Computed values

Task: estimate the ωB97M-V//ωB97X-D3(BJ) result for the gas-phase ion-pair formation e⁻ + BCl3(thf) → BCl3⁻ + THF⁺ + e⁻ (thf: tetrahydrofuran) (remark: not checked against measurements).
Answer: 0 K thermochemical limit for the reaction 9.59 eV

Task: estimate the ωB97M-V//ωB97X-D3(BJ) result for the gas-phase electron-impact dissociative ionization CHFCl + e⁻ → F⁺ + CHCl + 2e⁻ (remark: not checked against measurements; a ground state's spin is unsure).
Answer: 0 K thermochemical limit for the reaction 22.23 eV

Task: estimate the CCSD(T)//ωB97X-D3(BJ) result for the gas-phase dissociative ionization e⁻ + SiH2(nPr) → SiH2 + nPr⁺ (rearranged) + 2 e⁻ (remark: not checked against measurements).
Answer: 0 K thermochemical limit for the reaction 9.88 eV

Task: estimate the PBE0-D3(BJ)//ωB97X-D3(BJ) result for the gas-phase dissociative electron attachment e⁻ + SiMe2(vinyl) → SiMe(vinyl) + CH3⁻ (remark: not checked against measurements).
Answer: 0 K thermochemical limit for the reaction 2.86 eV

Q: What does r²SCAN-D4//ωB97X-D3(BJ) give for the gas-phase dissociative electron attachment e⁻ + SeMe(SMe) → Se(SMe) + CH3⁻ (remark: not checked against measurements)?
A: The 0 K thermochemical limit for the reaction is 2.16 eV.

Task: estimate the CCSD(T)//ωB97X-D3(BJ) result for the gas-phase dissociative ionization e⁻ + Zr(NH2)2(NMe2) → Zr(NH2)(NMe2) + NH2⁺ + 2 e⁻ (remark: not checked against measurements; a ground state's spin is unsure).
Answer: 0 K thermochemical limit for the reaction 15.64 eV

Task: estimate the PBE0-D3(BJ)//ωB97X-D3(BJ) result for the gas-phase electron-impact dissociative ionization GeHBr + e⁻ → H⁺ + GeBr + 2e⁻ (remark: not checked against measurements).
Answer: 0 K thermochemical limit for the reaction 16.30 eV

Task: estimate the r²SCAN-D4//ωB97X-D3(BJ) result for the gas-phase dissociative ionization e⁻ + Si(vinyl)Cl → Si(vinyl) + Cl⁺ + 2 e⁻ (remark: not checked against measurements).
Answer: 0 K thermochemical limit for the reaction 17.46 eV

Task: estimate the B2GP-PLYP-D3(BJ)//ωB97X-D3(BJ) result for the gas-phase electron–ReOF4 collision process yielding the ReOF3⁺ fragment ion, a neutral F atom and 2 free electrons (remark: not checked against measurements).
Answer: 0 K thermochemical limit for the reaction 14.28 eV

Q: What does r²SCAN-D4//ωB97X-D3(BJ) give for the electron-attachment-induced fragmentation of vapor-phase FeOCl2 into FeOCl⁻ and neutral Cl (remark: not checked against measurements)?
A: The 0 K thermochemical limit for the reaction is 0.45 eV.

Q: What does ωB97M-V//ωB97X-D3(BJ) give for the GeH3⁻ + ZnCl fragmentation channel in DEA to gaseous Zn(GeH3)Cl (remark: not checked against measurements)?
A: The 0 K thermochemical limit for the reaction is 1.33 eV.

Task: estimate the ωB97M-V//ωB97X-D3(BJ) result for the gas-phase dissociative ionization e⁻ + ZnCl(dmp) → ZnCl + dmp⁺ (rearranged) + 2 e⁻ (dmp: 3-dimethylaminopropyl) (remark: not checked against measurements).
Answer: 0 K thermochemical limit for the reaction 8.53 eV

Q: What does PBE0-D3(BJ)//ωB97X-D3(BJ) give for the gas-phase ion-pair formation e⁻ + CF3CH2CHF2 → CHF2CH2⁺ (rearranged) + CF3⁻ + e⁻ (parent molecule: 1,1,1,3,3-pentafluoropropane) (remark: not checked against measurements)?
A: The 0 K thermochemical limit for the reaction is 10.11 eV.

Q: What does PBE0-D3(BJ)//ωB97X-D3(BJ) give for the gas-phase dissociative ionization e⁻ + Ti(SiH3)(OMe)3 → Ti(SiH3)(OMe)2 + OCH3⁺ (rearranged) + 2 e⁻ (remark: not checked against measurements)?
A: The 0 K thermochemical limit for the reaction is 11.56 eV.

Task: estimate the ωB97M-V//ωB97X-D3(BJ) result for the electron-attachment-induced fragmentation of vapor-phase HNO into NO⁻ and neutral H (remark: not checked against measurements).
Answer: 0 K thermochemical limit for the reaction 1.88 eV

Q: What does B2GP-PLYP-D3(BJ)//ωB97X-D3(BJ) give for the gas-phase dissociative ionization e⁻ + Si(CH2SiMe3)(OMe)3 → Si(OMe)3⁺ + CH2SiMe3 + 2 e⁻ (remark: not checked against measurements)?
A: The 0 K thermochemical limit for the reaction is 10.14 eV.